Simulation summary

PBEsol on HSE06 geometries gives a Cu_i center in sapphire (Al2O3) (spin-1/2 center with charge +2 and approximate inversion symmetry (Ci)) a net spin on all the Al atoms of 0.00 electrons, a net spin on all the Cu atoms of 0.57 electrons and a net spin on all the O atoms of 0.43 electrons. r²SCAN on HSE06 geometries gives the C_N–Vac_N pair in wurtzite AlN [P6_3mc, No. 186] (charge -1, spin 1/2, about Cs symmetry, nucleus: N with 4 Al at 1.87 to 1.90 Å, 1.9 Å from the atom with the most spin, mean of 2 alike) a quadrupole coupling eQVzz/h of ¹⁴N of -0.13 MHz and a net spin on the atom (in its Voronoi cell) of 0.035 electrons. transition-state theory on RPBE//r²SCAN+rVV10 predicts that the reaction O-H* + O-Zr(C5H5)(NMe2)2* → (O)2Zr(C5H5)(NMe2)* + HNMe2 (later ligand exchange; following O-H* + ZrCp(NMe2)3 → O-Zr(C5H5)(NMe2)2* + HNMe2; the grafted Zr is bonded to one O of the surface) on OH-terminated amorphous SiO2 (4.1 OH/nm²) (surface supercell of 1.45 nm²) (remark: r2SCAN+rVV10 missed its lab check on barriers; one patch of a glass that a learned potential made) has a log10 of the rate constant of crossing the barrier in s⁻¹ (100 °C) of 7.2, a log10 of the rate constant of crossing the barrier in s⁻¹ (200 °C) of 8.4, a log10 of the rate constant of crossing the barrier in s⁻¹ (300 °C) of 9.2 and a log10 of the rate constant of crossing the barrier in s⁻¹ (400 °C) of 9.7. rev-vdW-DF2 gives the CH3CH(CH3)N + O → CH3C(CH3)N + OH reaction with all species adsorbed on Ni(111) (remark: this method missed its lab check) an activation barrier from the separately adsorbed reactants of 1.24 eV. r²SCAN gives a free-standing 0.63 nm thick (100) film of Mo [Im-3m] (4 atomic layers, with 10.1 F atoms/nm² adsorbed in an ordered layer on the top face, 300 K, current along [001]) (remark: not checked against measurements; for the clean film: magnetic here, unlike the bulk, perhaps spuriously; for the clean film: functionals differ widely on its moments) a ratio to the clean film's ballistic conductance (along the same crystal direction) of 0.696. HSE06 (relaxed in HSE06) predicts that Cl on O's site in amorphous Ga-Zn oxide (Ga:Zn = 1:1) (at an O site originally bonded to Ga at 1.92 Å, Ga at 1.96 Å, Zn at 2.00 Å, Zn at 2.21 Å, Fermi level at the conduction band minimum, against ½Cl2 and ½O2) (remark: a learned potential made the glass; not checked against measurements; one site in one model) has a formation energy (charge +1) of 1.95 eV. r²SCAN + one-dimensional multiphonon theory with HSE06 coupling gives Si on Ga's site next to a vacancy of N in wurtzite GaN [P63mc] (net spin 0 μB at charge +2 and 1 μB at charge +1) (remark: the pair isn't bound at some charges; from an extrapolated curve; such values missed their lab check badly, and real capture can be far faster) a direct multiphonon capture cross-section at 300 K (electron capture at charge +2) of 4.8e-14 cm². RPBE + a wind-force scattering model gives the jump of one host Au atom into a neighboring Au vacancy in AlAu [P2_1/m, No. 11] (hop of 2.93 Å from Au Wyckoff position 2e (closest atom Al, 2.59 Å away) to a symmetry-equivalent position, Δr = (-0.38, -0.5, -0.01) in reduced coordinates of the β = 92° cell) (remark: the same calculation in r2SCAN missed its lab check) an electron-wind coefficient K, the wind's effective charge times the resistivity (negative if pushed along the electron flow) (current along the jump) of -201 μΩ cm. RPBE//rev-vdW-DF2 predicts that P2 adsorbed on Si-terminated tetragonal WSi2(112) (remark: the same calculation in rev-vdW-DF2 missed its lab check; the surface itself rearranges) has a formation energy (against PH3(g) and H2(g)) of -1.30 eV. r²SCAN+rVV10 gives the reaction MoOCl4 → MoOCl3* + Cl* at a full inhibitor layer of butylphosphonic acid (bound by BuPO3H2 → PC4H10O3* + ½ H2; 5.4 per nm²), less one molecule per cell, on bare W(110) (1.48 nm² cell) (remark: not checked against measurements; the inhibitors move aside, over an unknown barrier; the reference layer relaxed to a lower form) a transition-state energy (relative to the separated reactants) of -2.23 eV. PBEsol on r²SCAN+rVV10 geometries gives a free-standing (-201) film of 10 cation layers cut from β (C2/m) Ga2O3 (indexed on a 12.2 × 3.0 × 5.8 Å cell, bare) (remark: not checked against measurements) a surface energy (mean of both faces) of 0.92 J/m2, an energy relative to the bulk β (C2/m) phase of 128.3 meV per cation and a magnitude of the difference between its faces' vacuum levels of 0.00 eV. PBEsol predicts that Sc-substituted wurtzite AlN (41.7% cation-site substitution) ((0001) film, -1% epitaxial strain, one Al28Sc20N48 SQS supercell) (remark: the same calculation in r2SCAN+rVV10 missed its lab check) has an optical permittivity perpendicular to c of 5.57 and an optical permittivity along c of 5.90. r²SCAN+rVV10 gives charge-compensated Be-doped tetragonal ZrO2 (P42/nmc) with Be on 3.12% of cation sites and vacancies on 1.56% of O sites (film constrained in plane to the (001) net of the polar phase, biaxially strained by +2%, own lowest-energy orientation, alloy modeled by one Zr31BeO63 SQS) (remark: this method missed its lab check; the tetragonal cell is distorted, and is tetragonal only on average) a mean static permittivity (at fixed strain) of 29.7, a static permittivity normal to the film (at fixed strain, with its fourfold axis in the film's plane) of 33.3, a lowest principal static permittivity (at fixed strain) of 17.7, a middle principal static permittivity (at fixed strain) of 32.2 and a highest principal static permittivity (at fixed strain) of 39.3. B2GP-PLYP-D3(BJ)//ωB97X-D3(BJ) gives the gas-phase dissociative ionization e⁻ + Si2H5(NiPr2) → SiH3SiHN(CH(CH3)2)2⁺ + H + 2 e⁻ (parent molecule: (diisopropylamino)disilane) (remark: not checked against measurements) a thermochemical threshold energy at 0 K of 9.24 eV. r²SCAN+rVV10 on rescaled rev-vdW-DF2 geometries gives W substituting for one Pt atom at a depth of 4.0 Å in Si-terminated PtSi(011) (axes chosen so that b < a < c) (remark: the same calculation in rev-vdW-DF2 missed its lab check on pure metals) a substitution energy (W taken from solid W, Pt returned to solid Pt) of 1.58 eV. LDA predicts that SrTiO3 (perovskite, 4 f.u. cell, 1 La in place of Sr, 1 Al in place of Ti) (lowest-energy site configuration examined, film of (001) orientation biaxially strained to +2%, P1 space group, pseudocubic axes with b ≥ a, single domain at 0 K with the lattice held fixed) (remark: the same calculation in r2SCAN+rVV10 missed its lab check; functionals disagree on how polar it is; for one orientation of the dopants; the cell is polar, so this may be a frozen ferroelectric's response; its symmetry isn't settled; omits the quantum motion that keeps real SrTiO3 non-polar) has a lowest principal static permittivity of 49.3, a middle principal static permittivity of 154 and a highest principal static permittivity of 700. HSE06 on r²SCAN+rVV10 geometries gives a rock-salt MgO supercell with 1 of its 16 Mg atoms replaced by Be (biaxially strained (001) film, ε = 0%, space group R3m) (remark: not checked against measurements) a computed band gap of 6.52 eV. ωB97M-V//ωB97X-D3(BJ) predicts that gaseous Si3H8 (name: trisilane) has a Si 3p share of the orbital emptied by vertical ionization of 80 %, a H 1s share of the orbital emptied by vertical ionization of 13 %, a share of the orbital emptied by vertical ionization that lies outside the free atoms' occupied shells of 5 % and a root-mean-square radius of the orbital emptied by vertical ionization of 2.1 Å. HSE06 predicts that interstitial H in a non-crystalline In-Ga-Zn mixed oxide (In:Ga:Zn = 2:2:1 by moles of metal) (168-atom cell, configuration 2, Fermi energy at the conduction band edge, ½H2 reference) (remark: a learned potential made the glass; not checked against measurements) has a formation energy at the most stable site (charge +1) of -1.36 eV, a formation energy at the most stable site (charge -1, counting only the hydride at -1) of 0.25 eV and a formation energy at the most stable site (charge -1, as a hydroxyl beside two trapped electrons) of -0.08 eV. ωB97M-V//ωB97X-D3(BJ) gives the process e⁻ + Ta(OH)4 → Ta(OH)3⁻ + OH (DEA, gas phase) (remark: not checked against measurements) a thermochemical threshold energy at 0 K of 4.48 eV. r²SCAN predicts that an In atom (bonded to 6 O; 3.89 Å from the defect) at an O vacancy (charge 0; the missing O was bonded to 3 In and 1 Ga; nearest metals Ga at 1.8 Å, In at 1.8 Å, In at 2.2 Å, In at 2.5 Å and Ga at 3.3 Å) in a-In-Ga-O (cation ratio In:Ga = 1:1) (remark: such values missed their lab check, which had only other elements; a learned potential made the glass) has a quadrupole coupling C_Q of ¹¹⁵In of -183 MHz and a field-gradient asymmetry η of 0.32. HSE06 on r²SCAN geometries predicts that an O atom (neighbours Ga at 1.92 Å (which has 5 O), Zn at 1.97 Å (3 O), In at 2.30 Å (5 O), In at 2.37 Å (6 O); 3.67 Å from the defect) at an O vacancy (charge +2; the missing O was bonded to 1 In, 1 Ga and 1 Zn; nearest metals Zn at 2.3 Å, Zn at 2.8 Å, Ga at 3.0 Å, Ga at 3.0 Å and In at 3.2 Å) in InGaZnO4 quenched into the amorphous state at 3 K ps⁻¹ (remark: such values missed their lab check; a learned potential made the glass) has a quadrupole coupling C_Q of ¹⁷O of 2.25 MHz and a field-gradient asymmetry η of 0.56. r²SCAN predicts that an oxygen vacancy (V_O) in the vicinity of the β-Ga2O3(-201)/amorphous Al2O3 interface (6.0 Å into the β-Ga2O3 from interface 2, at a site bonded to 4 Ga) (remark: one site in one model; shallow levels aren't counted) has a stable charge with the Fermi level at the VBM of β-Ga2O3 of 2 e and a stable charge with the Fermi level at the CBM of β-Ga2O3 of 0.00 e. r²SCAN predicts that the B_Si–Ge_Si pair in diamond cubic Si (charge -1, C3v symmetry, atom: the defect's B, with 3 Si and 1 Ge as neighbours) has an on-site force constant (stiffest axis, with all other atoms held) of 13.4 eV/Å², an on-site force constant (middle axis, with all other atoms held) of 13.4 eV/Å² and an on-site force constant (softest axis, with all other atoms held) of 11.5 eV/Å².